First-principles data

* orthorhombic Ti2Zn2Sn [Cmmm, No. 65]: DFT (LDA) (remark: doubtful: it includes the strain energy of another functional's geometry) formation energy from the elements -0.27 eV/atom
* orthorhombic AlTe [Fmm2, No. 42]: rev-vdW-DF2 formation energy from the elements -0.38 eV/atom